Simulation summary

At the r2SCAN+rVV10 level, a neutral S atom on C's site in H-terminated 4H-SiC(11$\bar{2}$0) (1.07 nm² surface cell) shows a Hirshfeld charge of the S atom (in the second atomic layer) of 0.06 e, a Hirshfeld charge of the S atom (in the third atomic layer) of 0.07 e and a Hirshfeld charge of the S atom (in the fifth atomic layer) of 0.07 e.